DFT results

1. (001)-oriented anatase TiO2 after surface hydroxylation (4.7 × 10¹⁴ terminal OH groups/cm²), C atom (bonded to 2 H, O and C) of intact adsorbed BuOH, coverage 0.78 per nm²: r2SCAN+rVV10 (remark: the real surface's full reconstruction is left out) length of the C–H bond 1.09 Å, length of the C–O bond 1.45 Å, d_C-C 1.51 Å, height along the surface normal, measured from the adsorbate-free slab's topmost heavy atom 1.6 Å
2. O-precovered Ru(0001) (0.25 ML, hcp sites, 2×2), C atom (bonded to 2 H, N and C; C-N 1.46 Å, C-C 1.53 Å; one of 5 alike) of intact adsorbed Hf(NEt2)4, coverage 0.57 per nm²: r2SCAN+rVV10 length of the C–H bond 1.10 Å, height along the surface normal, measured from the adsorbate-free slab's topmost heavy atom 5.1 Å
3. bare, unpassivated (-111) surface of the monoclinic polymorph of HfO2, C atom (in C9H21O3Ti; bonded to H, O and 2 C; one of 3 alike) of the adsorbed product of the step Ti(OiPr)4 → Ti(OiPr)3* + OiPr*, coverage 0.76 per nm²: r2SCAN+rVV10 (remark: the product may have lower forms) length of the C–H bond 1.09 Å, length of the C–O bond 1.45 Å, d_C-C 1.51 Å, height along the surface normal, measured from the adsorbate-free slab's topmost heavy atom 2.1 Å
4. clean silicon (111) surface with its 2×2 adatom–rest-atom reconstruction, C atom (bonded to H and 2 C, and to Si of the surface; one of 2 alike) of intact adsorbed aniline, coverage 0.65 per nm²: r2SCAN+rVV10 (remark: the real surface's full reconstruction is left out) length of the C–H bond 1.09 Å, shortest C–C bond length 1.48 Å, d_max(C–C) 1.49 Å, distance from adsorbate C to the bonded surface Si atom 2.01 Å, height along the surface normal, measured from the adsorbate-free slab's topmost heavy atom 1.9 Å